Calculated properties

With HSE06 ΔSCF on r²SCAN geometries, we obtain for an arsenic–aluminum divacancy (VAs–VAl) in zinc blende aluminium arsenide (charge 0, atom: As with 3 Al at 2.40 to 2.43 Å, 2.2 Å from the defect) (remark: such values missed their lab check; one k-point can split like atoms by about 0.3 eV) a core-level As 3d binding-energy shift (relative to the perfect crystal) of -0.98 eV.
Calculations on a He interstitial defect (He_i) in cubic Co (cobalt metal) (No. 225) (ferromagnetic state, most favorable site, He–Co coordination number 4) with RPBE yield a shortest He-Co distance of 1.83 Å and a distance of He from the nearest ideal Co site of 1.54 Å.